Calculations on Mg2TaN3 (Cmc21) with r²SCAN yield a net magnetic moment μ of 0.00 μB/atom.